binary-encounter-Bethe (BEB) theory on Hartree-Fock orbitals with an ωB97M-V threshold gives gaseous n-C3F7OCH3 (name: heptafluoropropyl methyl ether) (remark: not checked against measurements) a total ionization cross section at an incident electron energy of 200 eV of 12.9 Å², a total ionization cross section at an incident electron energy of 500 eV of 8.65 Å² and a total ionization cross section at an incident electron energy of 1000 eV of 5.54 Å².